Mg4Cd10SnTe16 (magnesium cadmium tin telluride) [#8] by HSE06 => calculated least direct gap 1.19 eV
Cu2FeInSe4 (copper iron indium selenide) [#121] by r2SCAN+rVV10 => shear modulus 22 GPa, Young's modulus 59 GPa
Mn2Al2Si (manganese aluminum silicide) [#129], (112) slab by r2SCAN => surface energy 1.52 J/m²
Ni5TaPoSe [#65] by r2SCAN+rVV10 => net moment 0.00 μB per atom
Ag2HgGeSe4 [I-4] by HSE06 => calculated least direct gap 0.81 eV, calculated band gap with spin-orbit coupling 0.71 eV
Hf3GaPbB3 [P321] by r2SCAN => volume 15.0 Å³ per atom
SrCa(O2)2 [P21/c] by HSEsol => energy of formation -2.04 eV per atom
La2NiSiO6 [R-3] by r2SCAN => volume 11.1 Å³ per atom
PbZr3O2 (lead zirconium oxide) [#194] by r2SCAN => shear modulus 34 GPa, Young's modulus 94 GPa
Ta3Ir4Al2Sb3 [P4/mmm] by r2SCAN+rVV10 => density 13.82 g/cm³, energy above competing phases 460 meV/atom, cohesive energy 6.14 eV/atom, states at Fermi level 0.50 per eV per atom
AgAu2Al3O6 (silver gold aluminum oxide) [#12] by r2SCAN => density 8.47 g/cm³, energy above competing phases 3 meV/atom, cohesive energy 5.26 eV/atom
In7GdTeSe19 [#4] by r2SCAN+rVV10 => bulk modulus 15 GPa